Computed values

With RPBE//rev-vdW-DF2, we obtain for the reaction CH3OH* → CH3* + OH* on Ir(211) precovered with 1.6 (MeCp) per nm² (1.82 nm² cell) (remark: a lower path, on which other bonds change too, may exist) an activation energy (Ea) relative to the adsorbed reactant state of 1.56 eV, an Ea of the reverse step, with the products adsorbed apart as the reference of 2.64 eV and an apparent activation barrier, referenced to the gas-phase reactant of 1.49 eV.